{"formula": "amorphous InGaZnO4 of low density (4.75 g/cm³)", "case": "H atom (neighbours Ga at 1.67 Å (which has 3 O), In at 1.99 Å (4 O); nearest O at 2.66 and 2.67 Å) at an O vacancy holding one H (charge +1; as H on metal; the missing O was bonded to 2 In and 1 Ga; nearest metals Ga at 1.9 Å, In at 2.1 Å, In at 2.5 Å, Ga at 3.3 Å and In at 3.7 Å)", "xc": "HSE06 on r²SCAN geometries", "remark": "such values missed their lab check, which had only other elements; a learned potential made the glass", "²H quadrupole coupling C_Q (eQV_zz/h) [MHz]": 0.063, "quadrupolar asymmetry parameter η_Q": 0.38}